Simulation summary

Calculations on Co-for-Al substitution at the Σ5 (310)[001] symmetric tilt grain boundary in NiAl of CsCl type (solute replacing Al at 1.9 Å from the GB plane, coverage of 1 atom per 0.78 nm²) with DFT (r2SCAN) (remark: not checked against measurements) yield a solute segregation energy, referenced to a substitutional site in bulk NiAl (negative values favour segregation) of 0.03 eV.